First-principles data

| Crystal | Space group | Method | Result |
|---|---|---|---|
| baghdadite (ZrCa3Si2O9) | - | r²SCAN | formation enthalpy -3.4 eV/atom |
| NbLiRb2Se4 | Fddd | r²SCAN+rVV10 | theoretical electronic band gap 1.9 eV |
| NiMg4 | Ibam | r²SCAN | color coordinate L* 88; CIE a* 1; CIELAB b* (+ yellow, − blue) -2; CIE 1976 a,b chroma 3 |
| Au2Yb | I4/mmm | r²SCAN | elastic stiffness constant C11 108 GPa; elastic stiffness constant C12 71.1 GPa; elastic stiffness constant C13 68.5 GPa; elastic stiffness constant C33 166 GPa; elastic stiffness constant C44 25.7 GPa; elastic stiffness constant C66 58.3 GPa |